* barium strontium tungsten oxide Ba2SrWO6 in C2/m, monoclinic: DFT-r2SCAN average distance from Ba to its 5 nearest neighbors 2.767 Å, average distance from Sr to its 5 nearest neighbors 2.433 Å